DFT results

YI, ultrathin sheet
functional: PBEsol
electronic DOS in a window of about ±0.4 eV centered on the Fermi energy: 1.077 states/eV per atom

Hf<sub>2</sub>Se<sub>3</sub>Te in P3m1, point defect P<sub>Se</sub> (site 3 of 3), 1 of 12 replaced
functional: LDA
electronic DOS in a window of about ±0.4 eV centered on the Fermi energy: 0.214 states/eV per atom

Zr<sub>3</sub>WTiC<sub>5</sub> in R3m
functional: r2SCAN
electronic DOS in a window of about ±0.4 eV centered on the Fermi energy: 0.223 states/eV per atom

TiMoS4 in P-6m2
functional: SCAN
remark: doubtful
electronic DOS in a window of about ±0.4 eV centered on the Fermi energy: 0.173 states/eV per atom